1. Ge₂Si [Imma], neutral lithium interstitial (Liᵢ), 30-site supercell, μ_Ge at the Ge-rich limit: DFT-PBEsol energy of formation 0.15 eV
2. Si₃N₄, (0001) surface slab, approximately 7 Å thick, with As on the outermost N sites: PBE+D3(BJ) EA 4.17 eV
3. Ge₇SeTe₆ [R3], neutral germanium-site vacancy (V(Ge)) (site 3 of 3), 28-atom supercell, referenced to the pure elements: SCAN (remark: doubtful: it includes the strain energy of another functional's geometry) energy of formation 0.45 eV
4. Mg5ZnO6 [C2/m], (100) surface, 13.6 Å film: PW91 EA 2.41 eV
5. Al₃Ga₂In₃N₈ [Pm], carbon on the nitrogen site (C(N)) (site 5 of 8), 6.25% C substitution: DFT-r2SCAN largest atomic spin magnetic moment 0.328 μ_B
6. Y₃Si₂I [P-3m1]: DFT-PBEsol minimum optical phonon frequency ω_min at the Γ point (imaginary modes negative) 69.94 1/cm
7. Al₂Ga₄InSb₇ [Cm]: DFT-PBEsol a-axis length 7.579 Å, length of lattice vector b 4.376 Å, lattice parameter c 25.15 Å
8. Au₂O₃ [Fdd2], (010) surface plane, 6.4 Å thick layer: DFT-PBEsol EA 6.42 eV
9. WSeS [P-3m1], sheet, 1 layer: optB88-vdW (remark: doubtful) E_vac − E_VBM 5.40 eV
10. WTiRu2O8 [Cmm2], F substituting for O (site 1 of 4), 3.12% F: DFT-PBE (remark: doubtful: the average over energy may be far from the value at the Fermi level itself, and can even change the other way) electronic DOS in a window of about ±0.4 eV centered on the Fermi energy 0.372 states/eV per atom
11. ZnCo₂Fe [P4/mmm]: PET-OMat-S (machine-learned potential) B_0 166 GPa
12. Al₂Sc₂YN₅ [Immm]: DFT (LDA) (remark: doubtful: it includes the strain energy of another functional's geometry) mixing energy relative to YSc₄N₅ and YAl₄N₅ in the Immm structure 103.7 meV/atom
13. AlScInYO₆ [R3]: HSE06+D3(BJ) calculated bandgap 5.08 eV
14. Si₂CGe [P3m1], neutral carbon-on-silicon antisite defect (C(Si)) (3-fold site), 36-atom supercell, referenced to the pure elements: r2SCAN+D3(BJ) (remark: doubtful: it includes the strain energy of another functional's geometry) energy of formation 5.00 eV
15. CsNC [Amm2], (010) surface plane, 17.2 Å thick layer: DFT (LDA) E_vac − E_VBM 5.93 eV
16. Al₃Zr₄ [Cmmm], neutral zirconium-site vacancy (V(Zr)) (8-fold site), cell size N_atoms = 28: DFT-PBE electronic DOS in a window of about ±0.4 eV centered on the Fermi energy 0.706 states/eV per atom
17. LiFeAs [P4/nmm], Ni substituting for Li, 1 in 8: DFT-PBEsol electronic DOS in a window of about ±0.4 eV centered on the Fermi energy 0.650 states/eV per atom, degree of spin polarisation around E_F -29.54 %, M_tot per cell 4.229 μ_B, largest atomic spin magnetic moment 1.181 μ_B
18. FeAsCl [Pmn21], (010) surface, 17.2 Å film: PET-MAD-S 1.6 (machine-learned potential) surface energy σ 1.78 J m⁻²
19. β-Pd₃Mg [Pm-3m], (111) surface plane, 4.5 Å thick layer: DFT-PBE (remark: doubtful: it includes the strain energy of another functional's geometry) surface energy σ 1.20 J m⁻²
20. CuInO2 [P63/mmc], N substituting for O, 25% N: DFT-r2SCAN largest atomic spin magnetic moment 0.250 μ_B
21. Ta₃CN₂ [Cm], oxygen on the nitrogen site (O(N)) (site 1 of 2), 1 out of 12: DFT-PBE (remark: doubtful: it includes the strain energy of another functional's geometry) substitution energy E_sub -1.57 eV
22. TaMnO₄ [C2/m]: DFT-PBE mean bond length at the Mn site for 6-fold coordination 2.045 Å
23. In₂NP [P3m1], (11-20) surface plane, 3.8 Å thick layer: DFT (LDA) EA 4.05 eV
24. Ru₂CrZr [P4/mmm], (110) surface plane, 8.9 Å thick layer: RPBE electronic DOS in a window of about ±0.2 eV centered on the Fermi energy 1.257 states/eV per atom, degree of spin polarisation around E_F 39.03 %, largest atomic spin magnetic moment 2.872 μ_B